DFT results

| Compound | Case | Functional | Remark | Result |
|---|---|---|---|---|
| wurtzite AlN with Zn on 8.33% of the cation sites and Zr on 8.33% of the cation sites | (0001) film at +1% biaxial strain, one quasi-random Al40Zn4Zr4N48 cell, single domain | LDA | not checked against measurements | stiffness matrix element C11 338 GPa; stiffness matrix element C12 136 GPa; stiffness matrix element C13 120 GPa; stiffness matrix element C33 282 GPa; stiffness matrix element C44 104 GPa |
| wurtzite ZnO with Ge on 4.17% of the cation sites and compensating vacancies on 4.17% of the cation sites | stress-free, one quasi-random Zn44Ge2O48 cell, single domain | HSE06 | not checked against measurements | stiffness matrix element C11 186 GPa; stiffness matrix element C12 102 GPa; stiffness matrix element C13 88 GPa; stiffness matrix element C33 192 GPa; stiffness matrix element C44 40 GPa |
| polar o-ZrO2 with 12.5% of the cations replaced by Ce | single-domain (001) epitaxial film at -2% in-plane biaxial strain, single Zr28Ce4O64 SQS, 1 ∥ long axis, 3 ∥ polarization defined relative to the fluorite phase | PBEsol | not checked against measurements | stiffness matrix element C11 397 GPa; stiffness matrix element C22 376 GPa; stiffness matrix element C33 398 GPa; stiffness matrix element C23 152 GPa; stiffness matrix element C13 144 GPa; stiffness matrix element C12 185 GPa |
| polar orthorhombic Hf0.5Zr0.5O2 (space group 29) with cation-site Lu at 6.25% and compensating O vacancies on 1.56% of the O sublattice | single-domain (111) epitaxial film at -2% in-plane biaxial strain, single Hf15Zr15Lu2O63 SQS, 1 ∥ long axis, 3 ∥ polarization defined relative to the fluorite phase | r2SCAN | not checked against measurements | stiffness matrix element C11 403 GPa; stiffness matrix element C22 405 GPa; stiffness matrix element C33 402 GPa; stiffness matrix element C23 141 GPa; stiffness matrix element C13 135 GPa; stiffness matrix element C12 171 GPa |
| polar orthorhombic ZrO2 (space group 29) with cation-site Ba at 3.12% and compensating O vacancies on 1.56% of the O sublattice | single-domain (001) epitaxial film at 0% in-plane biaxial strain, single Zr31BaO63 SQS, 1 ∥ long axis, 3 ∥ polarization defined relative to the fluorite phase | PBEsol | not checked against measurements | stiffness matrix element C11 345 GPa; stiffness matrix element C22 339 GPa; stiffness matrix element C33 341 GPa; stiffness matrix element C23 114 GPa; stiffness matrix element C13 106 GPa; stiffness matrix element C12 133 GPa |
| polar orthorhombic (Pca21) Hf0.5Zr0.5O2 with Lu on 12.5% of the cation sites and compensating vacancies on 3.12% of the O sites | stress-free, one quasi-random Hf14Zr14Lu4O62 cell, single domain, axis 1 the long one and 3 along the polarization as counted from fluorite | HSE06 | not checked against measurements | stiffness matrix element C11 323 GPa; stiffness matrix element C22 391 GPa; stiffness matrix element C33 395 GPa; stiffness matrix element C23 131 GPa; stiffness matrix element C13 101 GPa; stiffness matrix element C12 133 GPa |
| Hf0.5Zr0.5O2:Sn (polar orthorhombic, Pca2_1) with Sn on 6.25% of cation sites and 3.12% of O sites vacant, the vacancies uncompensated | zero stress, single Hf15Zr15Sn2O62 SQS, single domain, axis 1 ∥ long axis, axis 3 ∥ P (fluorite reference) | HSE06 | not checked against measurements | stiffness matrix element C11 322 GPa; stiffness matrix element C22 364 GPa; stiffness matrix element C33 364 GPa; stiffness matrix element C23 117 GPa; stiffness matrix element C13 88 GPa; stiffness matrix element C12 113 GPa |
| polar orthorhombic Hf0.5Zr0.5O2 (space group 29) with cation-site Be at 3.12% and compensating O vacancies on 1.56% of the O sublattice | single-domain (111) epitaxial film at -2% in-plane biaxial strain, single Zr16Hf15BeO63 SQS, 1 ∥ long axis, 3 ∥ polarization defined relative to the fluorite phase | PBEsol | not checked against measurements | stiffness matrix element C11 391 GPa; stiffness matrix element C22 382 GPa; stiffness matrix element C33 369 GPa; stiffness matrix element C23 135 GPa; stiffness matrix element C13 129 GPa; stiffness matrix element C12 161 GPa |
| wurtzite AlN co-doped with Zn (25% of cation sites) and Ge (25% of cation sites) | zero stress, single Al24Zn12Ge12N48 SQS, monodomain state | PBEsol | not checked against measurements | stiffness matrix element C11 330 GPa; stiffness matrix element C12 125 GPa; stiffness matrix element C13 98 GPa; stiffness matrix element C33 357 GPa; stiffness matrix element C44 89 GPa |
| wurtzite polymorph of ZnO missing 2.08% of its lattice oxygen with the resulting vacancies uncompensated | Zn48O47 supercell, zero stress, monodomain | r2SCAN+rVV10 | not checked against measurements | stiffness matrix element C11 204 GPa; stiffness matrix element C12 126 GPa; stiffness matrix element C13 111 GPa; stiffness matrix element C33 217 GPa; stiffness matrix element C44 37 GPa |
| wurtzite ZnO with In on 12.5% of the cation sites and compensating vacancies on 6.25% of the cation sites | stress-free, one quasi-random Zn39In6O48 cell, single domain | r2SCAN+rVV10 | not checked against measurements | stiffness matrix element C11 168 GPa; stiffness matrix element C12 108 GPa; stiffness matrix element C13 88 GPa; stiffness matrix element C33 149 GPa; stiffness matrix element C44 33 GPa |
| polar orthorhombic HfO2 (space group 29) with cation-site Al at 12.5% and compensating O vacancies on 3.12% of the O sublattice | single-domain (001) epitaxial film at 0% in-plane biaxial strain, single Hf28Al4O62 SQS, 1 ∥ long axis, 3 ∥ polarization defined relative to the fluorite phase | PBEsol | not checked against measurements; a more distorted form of the stress-free polar phase is lower | stiffness matrix element C11 254 GPa; stiffness matrix element C22 349 GPa; stiffness matrix element C33 334 GPa; stiffness matrix element C23 111 GPa; stiffness matrix element C13 62 GPa; stiffness matrix element C12 101 GPa |
| polar orthorhombic HfO2 (space group 29) with cation-site Ca at 6.25% and compensating O vacancies on 3.12% of the O sublattice | zero stress, single Hf30Ca2O62 SQS, single domain, axis 1 ∥ long axis, axis 3 ∥ P (fluorite reference) | HSE06 | not checked against measurements | stiffness matrix element C11 345 GPa; stiffness matrix element C22 384 GPa; stiffness matrix element C33 390 GPa; stiffness matrix element C23 127 GPa; stiffness matrix element C13 105 GPa; stiffness matrix element C12 135 GPa |
| polar o-Hf0.5Zr0.5O2 with 6.25% of the cations replaced by Ce | single-domain (001) epitaxial film at -1% in-plane biaxial strain, single Hf15Zr15Ce2O64 SQS, 1 ∥ long axis, 3 ∥ polarization defined relative to the fluorite phase | LDA | not checked against measurements | stiffness matrix element C11 432 GPa; stiffness matrix element C22 405 GPa; stiffness matrix element C33 402 GPa; stiffness matrix element C23 149 GPa; stiffness matrix element C13 147 GPa; stiffness matrix element C12 191 GPa |
| wurtzite GaN containing 16.7 at.% scandium relative to total cations | (0001)-oriented film at -1% biaxial strain, single Ga40Sc8N48 special quasirandom structure, monodomain | r2SCAN | not checked against measurements | stiffness matrix element C11 329 GPa; stiffness matrix element C12 147 GPa; stiffness matrix element C13 116 GPa; stiffness matrix element C33 331 GPa; stiffness matrix element C44 82 GPa |
| wurtzite BeO containing 4.17 at.% magnesium relative to total cations | zero stress, single Be46Mg2O48 SQS, monodomain state | LDA | not checked against measurements | stiffness matrix element C11 436 GPa; stiffness matrix element C12 135 GPa; stiffness matrix element C13 105 GPa; stiffness matrix element C33 464 GPa; stiffness matrix element C44 135 GPa |